First-principles data

DFT (PBEsol) gives B3NP2 (P3m1) a m_e* of 0.41 m0. DFT (PBE) gives BaAl2HfO6 (P4/mmm) an atomic volume of 10.7 Å^3/atom. DFT (PBEsol) gives LiGaS2 (P-3m1) (+1.5% biaxial strain in the (0001) plane) a lowest zone-centre optic mode frequency (negative when imaginary) of 141.3 cm-1, an average high-frequency dielectric constant of 7.499, a static refractive index n(0) averaged over directions of 2.738 and a birefringence Δn (n_e − n_o) of -0.268. Experimentally, NiAl (Pm-3m) has a density of 5.9 g/cm³ (298 K). DFT (PBE) predicts that NiAl (R-3m) has a D_calc of 5.449 g/cm3, a nearest-neighbor distance averaged over all atoms of 2.441 Å, a unit cell dimension a of 2.737 Å, a unit-cell parameter c of 24.14 Å and a ⟨d⟩ from the Ni site to its 12 NNs of 2.612 Å. DFT (PBEsol) gives BaTi2ZrO6 (R32) (at 6 GPa) a density of states within about 0.2 eV of the Fermi energy of 0.510 states/eV per atom, a spin polarization ratio near the Fermi energy of 36.71 % and a largest single-site spin moment (m_max) of 0.558 μ_B. DFT (PBEsol) predicts that β-Ge3N4 (+1% isotropic strain within the (0001) plane) has a calculated direct gap E_g,dir of 1.760 eV. PBE+D3(BJ) gives 1T-PtSe2 (P-3m1) (+3% biaxial strain in the (0001) plane) a strain perpendicular to the (0001) plane of -3.812 %. PET-MAD-S 1.6 (machine-learned potential) predicts that YHfRu2 (P4/mmm) has an atomic volume of 18.3 Å^3/atom. DFT (PBE) gives Ti2PtNiSi4 (Pm) (+1% biaxial strain in the (010) plane, other dimensions held) a nearest-neighbor distance averaged over all atoms of 2.471 Å, a shortest Si–neighbor distance in the first coordination shell of 2.400 Å and a maximum first-shell bond length around silicon of 2.959 Å. DFT (PBE) gives InHg3O2 (Pmma) a D_calc of 8.899 g/cm3, a nearest-neighbor distance averaged over all atoms of 2.253 Å, a unit cell dimension a of 7.151 Å, a b-axis length of 6.350 Å, a unit-cell parameter c of 6.152 Å and a ⟨d⟩ from the Hg site to its 2 NNs of 2.625 Å. DFT (PBEsol) predicts that Sc2AlGaN4 (Cm) has a harmonic mean of the directional hole effective masses of 0.423 m0, an arithmetic mean of the Voigt and Reuss shear moduli of 138.7 GPa and an E_Hill of 342.8 GPa. PET-MAD-S 1.6 (machine-learned potential) gives InGaAsSb (Pmm2) an atomic volume of 28.6 Å^3/atom.